r²SCAN+D3(BJ) gives trigonal Zn5CdS4Se2 [#156] a conduction-band effective mass of 0.17 m_0.